First-principles data

When NbV3O4(PO4)4 [I4] is calculated with r²SCAN+U, the formation energy per atom is -2.49 eV atom⁻¹.
When the (2-11) surface of ZnHf2Zr3Ta2O16 [P1] is calculated with r2SCAN, the surface energy γ is 1.40 J m⁻².
When SrBiGaTiO6 [Pm] is calculated with r2SCAN, the total magnetic moment per atom is 0.00 Bohr magnetons per atom.
We ran r2SCAN on Sr3Ru2O7 [Ccce] (remark: the magnetic order is undecided) and found that its maximum local magnetic moment is 1.12 Bohr magnetons, its net magnetization is 0.30 T, its unsigned degree of spin polarisation at E_F is 100 % and its energy of the lowest non-ferromagnetic order relative to the ferromagnetic state is 1 meV per magnetic atom.
We ran r2SCAN on Sc2Cu3Sb3 [Imm2] and found that its mean atomic volume is 21.4 Å³ per atom.
We ran r2SCAN on KSr3Ta4O12(211) [P4/mmm] and found that its surface energy γ is 1.32 J m⁻².
We ran r2SCAN on Ti6V4Fe19Si11 [P-4] and found that its formation energy per atom is -0.39 eV atom⁻¹.
When Zn(NO3)2(0001) [R-3] is calculated with r²SCAN+rVV10, the surface energy γ is 0.14 J m⁻².
We ran r2SCAN on LiBaC12 [P6/mmm] and found that its bulk modulus is 148 GPa.
When RhTiSbO6 [P4_2nm] is calculated with r2SCAN, the bulk modulus is 230 GPa.
When Li2FeRhO4 [P2/m] is calculated with r²SCAN+U, the mean atomic volume is 9.2 Å³ per atom.
When FePt2SbO8(111) [P2] is calculated with r²SCAN+U (remark: may be polar), the surface energy γ is 1.57 J m⁻².
We ran Boltzmann equation in the hybrid HSE06 on Pb3Cu8ZnO8 [C2] and found that its relative coherence contribution to the lattice thermal conductivity at 300 K (BTE, HSE06) is 9.58 %, its κ_L anisotropy (max/min) at 300 K from the HSE06 phonon BTE is 1.35, its smallest principal value of the HSE06 BTE lattice thermal conductivity tensor at 300 K is 2.26 W/(m·K), its phonon ⟨Γ/ω⟩ at 300 K (HSE06, BTE) is 2.11 % and its orientation-averaged phonon thermal conductivity at 300 K calculated with the HSE06 hybrid functional is 2.64 W/(m·K).
When CsTlZnSiTe4 [C2/c] is calculated with HSE06, the mean atomic volume is 38.9 Å³ per atom.
When Rh4Be3Al(110) [Im-3m] is calculated with r2SCAN, the surface energy γ is 2.38 J m⁻².
We ran r2SCAN on CaB2O4(II) and found that its D_calc is 2.89 g/cm³, its energy relative to the most stable decomposition products is -11 meV/atom and its atomization energy per atom is 6.59 eV atom⁻¹. When it is measured, the density is 2.885 g/cm³ (II, high-pressure form made at 12-15 kbar).
We ran an optimally tuned hybrid with spin-orbit coupling on GaAlSi2As2 [P3m1] and found that its calculated band gap is 1.59 eV.
We ran r²SCAN+rVV10 on BNH [Cm] and found that its mean atomic volume is 8.8 Å³ per atom.
We ran LDA on NaPt2Be2(001) [I4/mmm] and found that its surface energy γ is 0.63 J m⁻².
When Al2MoO6 [P4_2/mnm] is calculated with r²SCAN+U, the total magnetic moment per atom is 0.00 Bohr magnetons per atom.
We ran r2SCAN on CsAlO2 [Cmce] and found that its formation energy per atom is -2.75 eV atom⁻¹.
When Zr5Al3C [P6_3/mcm] is calculated with r2SCAN, the mean atomic volume is 18.7 Å³ per atom.
When La2NpO4S [P4/mmm] is calculated with r²SCAN+U (remark: the magnetic order is undecided), the maximum local magnetic moment is 2.69 Bohr magnetons, the net magnetization is 0.25 T and the energy of the lowest non-ferromagnetic order relative to the ferromagnetic state is 0.0 meV per magnetic atom.
When TiAl7(112) [P4/mmm] is calculated with r2SCAN, the surface energy γ is 1.01 J m⁻².